formula & space group & system & theory & remark & result & expt. \\
\hline
NiB & Cmcm & (001) surface, 5.9 Å film & DFT (r2SCAN) & doubtful: it includes the strain energy of another functional's geometry & γ$_{surf}$ 2.66 J/m2 & - \\
ordered Ti$_{0.5}$Zr$_{0.5}$N & R$\bar{3}$m & neutral Ti-on-Zr antisite defect (Ti$_{Zr}$), 28-atom cell & PW91 & - & mean density of states in a window of roughly ±0.4 eV centred on E$_F$ 0.423 states/eV per atom & - \\
K$_2$NaCl$_3$ & P$\bar{3}$m1 & Cl-site Se (Se$_{Cl}$) (next to 6 K), under +1.5% of biaxial strain in the (0001) plane ({111} on the underlying cubic axes), 16.7% Se & DFT (PBE) & - & theoretical largest energy gap near the Fermi level 2.689 eV; theoretical E$_{LUMO}$ − E$_{HOMO}$ 0.000 eV & - \\
ZrTe (zirconium monotelluride) & P$\bar{6}$m2 & neutral native Te interstitial (Te$_{i}$), 36-atom cell, Te-rich & PET-MAD-S 1.6 (machine-learned potential) & - & ΔE$_f$ 4.61 eV & - \\
LiOH (lithium hydroxide) & P4/nmm & freestanding sheet, 5 layers & PBE+D3(BJ) & - & IP 4.91 eV & - \\
D019 Zr$_3$Al & - & - & optB86b-vdW & - & theoretical VBM–CBM gap 0.00 eV & Zr3Al (Pm-3m): band gap 0 eV (a metal, no gap) \\
MgZn$_5$O$_6$ & P3m1 & neutral interstitial Li atom (Li$_{i}$), 36-atom cell, from the pure elements & DFT (PBEsol) & doubtful: it includes the strain energy of another functional's geometry & ΔE$_f$ -0.32 eV & - \\
NiAsSe & P2$_1$3 & neutral Ni-on-As antisite defect (Ni$_{As}$), 24-atom cell & DFT (r2SCAN) & - & mean density of states in a window of roughly ±0.4 eV centred on E$_F$ 0.510 states/eV per atom; spin polarisation near the Fermi level -9.63 % & - \\